1. B8O (space group Cm): r²SCAN bulk modulus 216 GPa
2. ZnBe2Te3 (space group Cc): r²SCAN bulk modulus 56 GPa